formula, space group, theory, average volume per atom [Å³ per atom]
RbLiTlSb, R3m, WC, 33.0